formula, case, functional, remark, quadrupole coupling C_Q of ¹⁷O [MHz]
amorphous InGaZnO4 with a low mass density of 5.24 g cm⁻³, "O atom (bonded to 2 In and 2 Zn; 3.97 Å from the defect) at an O vacancy (charge 0; the missing O was bonded to 1 Ga and 2 Zn; nearest metals Ga at 1.6 Å, Zn at 1.7 Å, Zn at 2.1 Å, Zn at 2.9 Å and Ga at 3.0 Å)", LAK on r²SCAN geometries, such values missed their lab check; a learned potential made the glass; includes a lasting rearrangement of the glass, -1.09